[DD-RSH-CAM with spin-orbit coupling] Ca₃BiBr₃ in Pm3̄m: computed energy gap = 2.6 eV
[HSE06 hybrid DFT] WMo₂O₉ in Amm2: computed energy gap = 0.0 eV
[HSE06 hybrid DFT] Hg₃Br₂ in C2/m: computed energy gap = 1.9 eV
[r2SCAN+rVV10] K₂Si₂O₅ in P6₃: computed energy gap = 4.8 eV